First-principles data

compound & functional & remark & result \\
\hline
the gas-phase reaction HfH4 + HF → HfH3F + H2 & CCSD(T)//PBE0-D3(BJ) & - & reaction enthalpy at 298 K -253.3 kJ/mol \\
the gas-phase reaction SiPh(OMe)3 + H2O → SiPh(OH)(OMe)2 + MeOH & ωB97M-V//PBE0-D3(BJ) & not checked against measurements & reaction enthalpy at 298 K 3.8 kJ/mol; Gibbs energy of reaction at 298 K and 1 bar -1 kJ/mol; Gibbs energy of reaction at 500 K and 1 bar -5 kJ/mol; Gibbs energy of reaction at 700 K and 1 bar -11 kJ/mol \\
gas-phase reaction ZrCl4 + HF → ZrFCl3 + HCl & ωB97M-V//PBE0-D3(BJ) & not checked against measurements & reaction enthalpy at 298 K -26.0 kJ/mol; Gibbs energy of reaction at 298 K and 1 bar -30 kJ/mol; Gibbs energy of reaction at 500 K and 1 bar -34 kJ/mol; Gibbs energy of reaction at 700 K and 1 bar -38 kJ/mol \\
the gas-phase protolysis Ni(CH2CHCH2)Cp + HCOOH → Ni(CH2CHCH2)(HCOO) + CpH & r²SCAN-D4//ωB97X-D3(BJ) & the same calculation in ωB97M-V missed its lab check on transition metals' reaction enthalpies & reaction enthalpy at 298 K 40.1 kJ/mol \\